Calculated properties

- two-atom system of uncharged Be and Al in free space, lowest-lying state found, classical elastic scattering, repulsive part of the interaction, vs. relative kinetic energy: scalar-relativistic MP2 (remark: not checked against measurements) transport cross-section σtr at E = 100 eV 1.55 Å², transport cross-section σtr at E = 300 eV 0.733 Å², transport cross-section σtr at E = 1000 eV 0.267 Å², transport cross-section σtr at E = 3000 eV 0.0832 Å²
- OH-terminated amorphous InGaZnO4 (6.9 OH nm⁻²), C atom (bonded to 2 H and C, and to O of the surface) of intact adsorbed C2H4, surface concentration Γ = 0.86 nm⁻²: r2SCAN ΔSCF on r2SCAN+rVV10 geometries (remark: not checked against measurements; one small patch, and a learned potential made the glass; the surface is metastable, as it has a lower form; a bond of the surface opens) ΔEB(C 1s) relative to C coordinated by 2 H and one C in C2H4 gas 0.24 eV, initial-state C 1s CLS vs. C with 2 H and one C as nearest neighbors in C2H4 vapor 1.59 eV, final-state contribution to the C 1s core-level shift relative to C bonded to 2 H and C in gas-phase C2H4 -1.35 eV